First-principles data

low-cristobalite SiO<sub>2</sub> (101) facet terminated by single silanols at 4.9/nm², N atom (in C16H42N4Zr; bonded to H, 2 C and Zr) of reacted Zr(NEt2)4 (turned into C16H42N4Zr (with H2 from the slab, on O)), surface coverage 0.61 nm⁻²
functional: r2SCAN+rVV10
remark: other products may be lower
bond distance R(N–H): 1.02 Å
minimum N–C bond length: 1.49 Å
d<sub>max</sub>(N–C): 1.50 Å
bond distance R(N–Zr): 2.41 Å
vertical position with respect to the top non-H surface atom prior to adsorption: 2.0 Å